First-principles data

Compound  Symmetry  System  Method  Calculated minimum direct band gap [eV]  experimental value
GaScYN3  Imm2  -  r2SCAN0  3.837  -
ordered Sc0.5Al0.5N  C2/m  sheared by +4.5% between the [010] and [100] axes  HSEsol  2.813  -
PbZnI4  P3m1  +2.4% biaxial strain in the (0001) plane, other dimensions held  PBE+D3(BJ)  1.837  -
Al2Ga5SbAs6  R3m  -  HSE03  0.433  -
ordered InSe0.5S0.5  P-3m1  -4.5% (0001) biaxial strain  hybrid DFT (HSE06)  2.031  -
Ba2Ta2O7  Fd-3m  on the lattice of Sr2Ta2O7  HSE06@PBE  2.636  -
HfZrO4  Pban  -  DFT-LDA  4.233  -
K4OI2  I4/mmm  -  DFT (r2SCAN)  1.699  -
rock salt CsI  -  +1.5% (001) biaxial strain  DFT (PBE)  3.792  unstrained CsI (Pm-3m): band gap 6.37 eV
BiIn3Se3Te3  -  sheet  WC  0.527  -
Sc2InN3  P-3m1  -  GW (G0W0@PBE)  3.128  -
wurtzite ZnS  -  ε = +2.4% along [11-20], all other strain components zero  HSE06@PBE  3.319  unstrained ZnS (2H, P63mc): band gap 3.91 eV (2 K, gap at Gamma)
LaTaN2F2  Cmc21  -  HSE06@PBE  4.239  -
MgCd2SSe2  I-4m2  -  PBE0  2.909  -
InGaAl2P4  Cm  -1.5% biaxial strain in the (001) plane  HSE06@PBE  2.513  -
AlGa2Sb3  Pm  ε = +2% along [001], all other strain components zero  MS2  0.498  -
Al3Ga2ScN6  P3m1  -  RPBE  2.969  -
InSbS3  -  freestanding sheet  hybrid DFT (HSE06)  2.003  -
La2ScAlO6  C2/m  -  DFT (PBEsol)  3.984  -
TiSnPb2O6  P4/mmm  -  PBE+U  1.980  -
Pb2ZrTiO6  P4mm  -  DFT (PBE)  2.864  -
AlTlH4  I4/mcm  +1.5% (001) biaxial strain  hybrid DFT (HSE06)  0.740  -
ordered Sn0.5Ge0.5C7  P-4m2  -  RPBE+D3  1.889  -
BiAuCl4  Cmmm  under 3 GPa pressure  HSE06@PBE  2.053  -